We ran HSE06 on the point defect Se<sub>Ge</sub> in alpha-germanium (minimum-energy configuration at every charge state) and found that its transition level above the valence band top at a hydrostatic volume change of -1.5% (+1/0) is 0.520 eV, its transition level above the valence band top at a hydrostatic volume change of +1.5% (+1/0) is 0.465 eV, its transition level above the valence band top at -2% biaxial strain in the (001) plane (+1/0) is 0.422 eV, its transition level above the valence band top at +2% biaxial strain in the (001) plane (+1/0) is 0.254 eV, its transition level above the valence band top at -1% strain under uniaxial stress along [110] (+1/0) is 0.430 eV and its transition level above the valence band top at +1% strain under uniaxial stress along [110] (+1/0) is 0.430 eV. We ran harmonic transition-state theory on r²SCAN+rVV10//rev-vdW-DF2 on AlI<sub>3</sub>(a) → AlI<sub>2</sub>(a) + I(a) on Al-terminated Al<sub>3</sub>Ta(110) predosed to a coverage of 7.2 Br atoms/nm² (slab area 1.4 × 10⁻¹⁴ cm² per cell) (remark: the same calculation in rev-vdW-DF2 missed its lab check on clean surfaces' barriers; the surface itself rearranges; the layer rearranges into a lower form than its reference; an adsorbed state may be short-lived; the layer has a lower arrangement that the search missed; counts from the reactant's rearranged layer; may include a further rebuilding of the surface; may be too fast, as any rise to the separated fragments isn't counted) and found that its log10 of the forward rate constant in s⁻¹ (200 °C) is 2.6, its log10 of the forward rate constant in s⁻¹ (300 °C) is 4.3 and its log10 of the forward rate constant in s⁻¹ (400 °C) is 5.5.